Computed values

Hf3GeN2 [P63/mmc], (10-10) surface
functional: RPBE
adsorption energy of whole N2 in RPBE: -0.52 eV

tetragonal In1 Sc1 Zr2 [No. 139]
functional: DFT (r2SCAN)
density: 6.31 g/cm³
energy above competing phases: 30 meV/atom
cohesive energy: 4.75 eV/atom
states at Fermi level: 0.74 per eV per atom

rhombohedral Cd1 In1 P1 Se1 [No. 160]
functional: DD-r²SCANH with spin-orbit coupling
calculated band gap: 1.50 eV

NbGaGe [Cmcm], (131) surface
functional: the study of adsorption in HSE06 (starting from r²SCAN's structures)
adsorption energy of N by HSE06: -0.77 eV

matlockite (PbClF), hydrogen in an interstitial position (H_i)
functional: the study of a defect (r²SCAN+rVV10, against HSE06's band edges)
defect's formation energy in mid-gap, under the growth that favours it: 1.22 eV

monoclinic As1 Cs2 Te3 [No. 14], (10-1) surface
functional: r²SCAN+rVV10
surface energy: 0.29 J/m²

tetragonal O9 Sr2 V5 [No. 123]
functional: DFT (PBEsol)
density: 5.63 g/cm³
energy above competing phases: -28 meV/atom
states at Fermi level: 0.28 per eV per atom

monoclinic Ga1 Na1 P1 [No. 12]
functional: DFT (PBEsol)
density: 3.23 g/cm³
energy above competing phases: -9 meV/atom

Ta3O6N [C2/m]
functional: r²SCAN+rVV10
volume: 13.8 Å³ per atom

orthorhombic Ba1 In1 [No. 63]
functional: r²SCAN+rVV10
elongation of the equilibrium shape: 1.04
flatness of the equilibrium shape: 1.234
share of the equilibrium shape on its main form of face: 24 %
mean surface energy of the equilibrium shape: 0.62 J/m²
formation energy of a 5 nm particle: -0.419 eV per atom
sphericity of the equilibrium shape: 0.93

rhombohedral Y2Fe17 [No. 166], (10-11) surface
functional: DFT (r2SCAN)
adsorption energy of whole N2 in r2SCAN: -1.21 eV

BaZn2O3 [Cmc21]
functional: DFT (r2SCAN)
density: 5.87 g/cm³
energy above competing phases: 8 meV/atom
cohesive energy: 4.30 eV/atom